First-principles data

Task: estimate the rev-vdW-DF2//r²SCAN+rVV10 result for the removal of one surface atom as GeBr4(g) on Si₀.₅Ge₀.₅(100)-(2×1) surface with one H on each dimer atom, after Br has replaced 6.5 H per nm² (surface unit cell of 1.23 nm²) (remark: not checked against measurements; an upper bound; one random arrangement of the alloy).
Answer: E_rem, lowest value among the sites found, any ligands sourced from the surface 6.01 eV